IrOCl (space group P3m1, no. 156)
functional: rVV10
calculated bandgap energy: 0.7 eV

LaPb$_3$ (space group R$\bar{3}$m, no. 166)
functional: HSE06 hybrid DFT
remark: doubtful
electronic DOS in a window of about ±0.4 eV centered on the Fermi energy: 0.570 states/eV per atom

NaRa$_2$O$_6$Br (space group Fm$\bar{3}$m, no. 225)
functional: N12-SX
V/N: 15 Å^3/atom

Sc$_2$Ni$_2$Si (space group Immm, no. 71)
functional: vdW-DF2
minimum optical phonon frequency ω$_{min}$ at the Γ point (imaginary modes negative): 146.0 cm^-1

ZrWGeSi$_3$ (space group P4mm, no. 99), at the lattice parameters of TaWGeSi$_3$
functional: GGA-PBEsol
electronic DOS in a window of about ±0.2 eV centered on the Fermi energy: 0.309 states/eV per atom
Drude ħω_p (rms average over x, y and z): 4.618 eV
ab-plane unscreened plasma frequency: 4.967 eV
intraband plasma frequency ω$_p$ (E ∥ c): 3.826 eV
ρ × λ (directional average): 15.16 10⁻¹⁶ Ω m²
basal-plane ρλ: 13.43 10⁻¹⁶ Ω m²

zircon-type yttrium orthovanadate, -4.5% (001) biaxial strain, out-of-plane dimension fixed
functional: PBEsol+U
calculated minimum direct band gap: 3.052 eV
expt.: unstrained YVO4 (I41/amd): band gap = 3.5 eV (host of activated phosphor)

Cs2AuI (space group R3m)
functional: GGA-PBEsol
V/N: 50 Å^3/atom

L12-ordered Cu$_3$Ag
functional: DFT-LDA
remark: doubtful
average Fermi velocity: 8.539 10⁵ m/s

Au$_3$TaSe$_4$ (space group P$\bar{4}$3m, no. 215)
functional: SCAN
V/N: 27 Å^3/atom

Cs$_3$Au$_3$P$_2$ (space group R$\bar{3}$m, no. 166), ε = +2.25% along [11$\bar{2}$0], all other strain components zero
functional: DFT-LDA
calculated minimum direct band gap: 1.089 eV

Sc$_2$HfCu (space group P4/mmm, no. 123)
functional: r2SCAN meta-GGA
V/N: 20 Å^3/atom

HgPb$_3$Se$_4$ (space group P$\bar{4}$3m, no. 215)
functional: r²SCAN+rVV10+SOC
remark: doubtful: the cell and its end members may not have kept one structure
mixing enthalpy with respect to F$\bar{4}$3m HgSe and F$\bar{4}$3m PbSe: 34.73 meV/atom

Mg$_4$S$_2$SeTe (space group Pm, no. 6)
functional: r2SCAN meta-GGA
electron band mass: 0.25 m_e

IrCu$_2$Al (space group I4/mmm, no. 139)
functional: GGA-PBEsol
elastic stiffness c13: 165.7 GPa
elastic stiffness c33: 243.7 GPa
elastic stiffness c44: 78.13 GPa
Drude ħω_p (rms average over x, y and z): 5.809 eV
ab-plane unscreened plasma frequency: 5.602 eV
intraband plasma frequency ω$_p$ (E ∥ c): 6.203 eV

CaPdAgSi$_2$ (space group I$\bar{4}$m2, no. 119)
functional: r2SCAN meta-GGA
ΔH$_f$: -0.5 eV atom⁻¹

Ti$_2$O (dititanium oxide) (space group Pnnm, no. 58)
functional: PET-OMat-S (machine-learned potential)
V/N: 12 Å^3/atom

LaAlSeS (space group Pm, no. 6), -0.8% (001) biaxial strain
functional: PET-OMAD-S (machine-learned potential)
remark: without LO-TO splitting
highest optical phonon frequency at Γ: 301 cm^-1

Hf$_4$C$_3$N (space group Pm$\bar{3}$m, no. 221)
functional: HISS
electronic DOS in a window of about ±0.2 eV centered on the Fermi energy: 0.114 states/eV per atom

YOs (space group P63/mmc)
functional: GGA-PBEsol
ρ × λ (directional average): 14.88 10⁻¹⁶ Ω m²
basal-plane ρλ: 43.43 10⁻¹⁶ Ω m²
ρλ along the c-axis: 6.428 10⁻¹⁶ Ω m²
VRH Poisson's ratio: 0.326
isotropic aggregate V$_P$: 4.315 km s⁻¹
polycrystalline transverse sound velocity: 2.195 km s⁻¹

TeO2 (space group Aea2)
functional: rVV10
ΔH$_f$: -0.9 eV atom⁻¹
expt.: TeO2 (P41212): formation enthalpy = -322.6 kJ/mol (298 K)

V$_5$Fe (space group P4/mmm, no. 123)
functional: DFT-LDA
calculated bandgap energy: 0.0 eV

ZrRuRhGa (space group F-43m)
functional: SevenNet-l3i5 (machine-learned potential)
minimum optical phonon frequency ω$_{min}$ at the Γ point (imaginary modes negative): 116.2 cm^-1

Ge5S4Te (space group C2/m)
functional: PET-OMAD-S (machine-learned potential)
remark: without LO-TO splitting
highest optical phonon frequency at Γ: 218 cm^-1

Fe$_3$GaAl$_2$ (space group P4/mmm, no. 123)
functional: r2SCAN meta-GGA
remark: doubtful: it relaxed to a cell whose proportions differ from the given one's by over 8%
V/N: 13 Å^3/atom

Ag$_3$LuBr$_6$ (space group R3, no. 146)
functional: r2SCAN meta-GGA
V/N: 28 Å^3/atom

CuAg$_2$C$_3$N$_3$Se$_2$S (space group Cm, no. 8)
functional: DFT-LDA
V/N: 21 Å^3/atom

ZnIn2TiO6 (space group R3)
functional: LDA+U
ε$_s$: 19

Au2GeSe3 (space group Cc)
functional: MACE-MPA-0 (machine-learned potential)
remark: without LO-TO splitting
highest optical phonon frequency at Γ: 231 cm^-1

Ca4Sc6O13 (space group I-43m)
functional: TM
calculated bandgap energy: 3.4 eV

YHf$_2$N$_3$ (space group P$\bar{3}$m1, no. 164)
functional: HSE06 hybrid DFT
V/N: 12 Å^3/atom

CaMgO$_2$ (calcium magnesium oxide) (space group P3$_1$21, no. 152)
functional: DSH
calculated bandgap energy: 6.9 eV

AgCuHgSiSe$_4$ (space group I$\bar{4}$, no. 82)
functional: DFT-LDA
minimum optical phonon frequency ω$_{min}$ at the Γ point (imaginary modes negative): 27.40 cm^-1